DFT results

## germanium/Al₀.₇₅Ga₀.₂₅As₀.₃₇₅P₀.₅Sb₀.₁₂₅ interface (substrate: GaAs(110))
HSE06 with spin–orbit coupling results
valence band offset (Ge relative to Al₀.₇₅Ga₀.₂₅As₀.₃₇₅P₀.₅Sb₀.₁₂₅): 1.00 eV
calculated band gap of Ge: 0.711 eV
calculated band gap of Al₀.₇₅Ga₀.₂₅As₀.₃₇₅P₀.₅Sb₀.₁₂₅: 1.75 eV